DFT results

We ran RPBE on a (112)-oriented TmNi₂B₂C surface (I4/mmm, #139) and found that its RPBE energy barrier for NH₃ dissociation from the molecularly adsorbed state is 0.79 eV, its RPBE activation energy for NH₃ dissociation from the gas phase is 0.02 eV, its final-state energy EFS for NH₃ dissociation (adjacent fragments, RPBE) is -0.66 eV, its RPBE transition-state energy for NH₃ dissociation is 0.02 eV and its RPBE E_ads(NH₃, molecular) is -0.77 eV.

When a (101̄0)-oriented NiZnSb₂ surface (P3̄m1, #164) is calculated with RPBE, the RPBE energy barrier for NH₃ dissociation from the molecularly adsorbed state is 1.69 eV, the RPBE activation energy for NH₃ dissociation from the gas phase is 1.52 eV, the final-state energy EFS for NH₃ dissociation (adjacent fragments, RPBE) is 1.39 eV, the RPBE transition-state energy for NH₃ dissociation is 1.52 eV and the RPBE E_ads(NH₃, molecular) is -0.17 eV.